{"compound": "Ag2ZnIn", "space_group": "Cmmm", "method": "BEEF-vdW", "remark": "without LO-TO splitting", "highest zone-center phonon [cm⁻¹]": 151}
{"compound": "tetragonal SnAgSeF", "space_group": "P4/nmm, tetragonal", "method": "SevenNet-0 (machine-learned potential)", "remark": "without LO-TO splitting", "highest zone-center phonon [cm⁻¹]": 221}